First-principles data

Formula, Space group, System, Functional, Remark, Result, observed
monoclinic As₂Te₅, C2/m, "neutral point defect Teᵢ, 35-atom cell, Te-rich growth conditions", rVV10, -, defect formation energy 1.62 eV, -
CsPS3, Immm, "neutral S vacancy (5-fold site), 40-atom cell, from the pure elements", PBEsol+D3, doubtful: it includes the strain energy of another functional's geometry, defect formation energy 1.15 eV, -
trigonal AlSnO₃, P3̄1m, "(112̄0) facet, thickness t = 7.5 Å", vdW-DF3-opt2, doubtful: it includes the strain energy of another functional's geometry, surface formation energy 0.82 J m⁻², -
Ga3Al5As6Sb2, R3m, "Ge substituting for As (site 4 of 6), 16.7% Ge", DFT-r2SCAN, -, lattice parameter a 4.091 Å; lattice parameter c 81.47 Å; average distance from the dopant site to its 4 nearest neighbors 2.532 Å; per-atom volume change ΔV/V_0 0.691 %, -
hexagonal Sc₆Zr₂Ag, P6̄2m, "(101̄0) facet, thickness t = 21.8 Å", BEEF-vdW, -, mean density of states in a window of roughly ±0.2 eV centred on E_F 1.417 states/eV per atom, -
rhombohedral FrRhF₆, R3̄, -, DFT-r2SCAN, -, maximum atom-resolved spin moment 1.126 Bohr magnetons, -
antiperovskite Na₃TeH, -, "point defect Sb_Te, substitution level 1/8", DFT-r2SCAN, doubtful, maximum atom-resolved spin moment 0.520 Bohr magnetons, -
orthorhombic Ag₂O₃, Fdd2, "point defect Bi_Ag, substitution level 1/12", DFT-HSE06, doubtful: it includes the strain energy of another functional's geometry, substitution energy E_sub -2.49 eV, -
orthorhombic Cr₂O₃, Immm, "(010) facet, thickness t = 5.8 Å", PBEsol+SOC, not the ground state; doubtful: it includes the strain energy of another functional's geometry, surface formation energy 1.25 J m⁻², -
hexagonal ScZnGe, P6₃/mmc, "point defect Sb_Ge, substitution level 1/12", HISS, -, mean density of states in a window of roughly ±0.4 eV centred on E_F 0.176 states/eV per atom, -
Y3Fe8Ni, R-3m, -, DFT-PBEsol, -, lattice parameter a 4.990 Å; lattice parameter c 24.17 Å, -
MgInAl, I4mm, "neutral In-on-Mg antisite, 27-atom cell", r2SCAN+D3(BJ), -, mean density of states in a window of roughly ±0.4 eV centred on E_F 0.424 states/eV per atom, -
pyrochlore In₂Ir₂O₇, -, -, PET-OMat-S (machine-learned potential), -, polycrystalline longitudinal elastic wave velocity v_l 5.579 km s⁻¹; shear sound speed (polycrystalline) 3.015 km s⁻¹; Debye temperature from elastic wave velocities 439.4 K, -
rhombohedral Sc₄RuInGa₂, R3̄m, "neutral point defect In_Sc (8-fold site), 32-atom supercell, referenced to the pure elements", DFT-PBEsol, -, defect formation energy 1.63 eV, -
fergusonite LuNbO₄, C2/c, "point defect As_O (4-fold site), substitution level 1/16", DFT-HSE06, -, lattice parameter a 7.408 Å; lattice parameter b 11.52 Å; lattice parameter c 5.158 Å; ⟨d_NN⟩ at the dopant site 2.528 Å; per-atom volume change ΔV/V_0 11.21 %, -
trigonal Ta₃Nb₂V₂N₇, P3m1, "point defect W_Ta (site 2 of 3), 8.33% W doping", optB86b-vdW+U, -, computed occupied-unoccupied gap 0.000 eV, -
hexagonal CrRh₃, P6̄m2, "(112̄0) facet, thickness t = 4.0 Å", DFT-PBEsol, -, surface formation energy 2.94 J m⁻², -
calcite-type FeBO₃, -, -, PBEsol+DMFT, -, highest long-lived on-site d-electron moment in the paramagnetic (PM) phase 4.729 Bohr magnetons; largest unscreened (instantaneous) d-shell local moment 4.753 Bohr magnetons, -
tetragonal GaP, P4₂/mnm, "(001) facet, thickness t = 7.7 Å", DFT-HSE06, -, surface formation energy 0.75 J m⁻², "GaP (zinc-blende, F-43m): surface energy = 1.9 J/m² ((110) face)"
monoclinic Hf₄NbC₂N₃, Cm, "(010) facet, thickness t = 6.8 Å", HSE12s, -, E_vac − E_F 2.48 eV, -
monoclinic Mn₄CrO₈, C2/m, "point defect Ni_Mn (site 2 of 3), substitution level 1/8", DFT-r2SCAN, not the ground state, lattice parameter a 10.29 Å; lattice parameter b 5.723 Å; lattice parameter c 5.899 Å; average distance from the dopant site to its 6 nearest neighbors 2.083 Å; per-atom volume change ΔV/V_0 -2.956 %, -
tetragonal Be₂SnGeP₄, I4̄, -, DFT (LDA), doubtful, average electronic part of the relative permittivity 10.89; long-wavelength refractive index n_∞ averaged over polarisation directions 3.301, -
tetragonal Fe₂Pt₂Ni₃, I4/mmm, "point defect Zn_Pt, substitution level 1/10", DFT-PBEsol, -, mean density of states in a window of roughly ±0.4 eV centred on E_F 1.211 states/eV per atom; electron spin polarization in an energy window around E_F -43.93 %; net spin magnetization integrated over the cell 37.9 Bohr magnetons; maximum atom-resolved spin moment 2.706 Bohr magnetons, -
trigonal Ir₂HgO₆, P3̄1m, "neutral point defect Irᵢ, 27-atom host supercell", v2-sregTM, -, mean density of states in a window of roughly ±0.4 eV centred on E_F 0.596 states/eV per atom; electron spin polarization in an energy window around E_F 0.44 %; net spin magnetization integrated over the cell 1.683 Bohr magnetons; maximum atom-resolved spin moment 0.174 Bohr magnetons, -